First-principles data

Crystal & Space group & Case & Functional & Density of electronic states g(E) within roughly 0.2 eV on either side of the Fermi level [states/eV per atom] \\
\hline
orthorhombic Pd$_{2}$Pt$_{2}$Si & #65 & keeping the Ni$_{2}$Pd$_{2}$Si lattice & DFT-PBEsol & 0.430 \\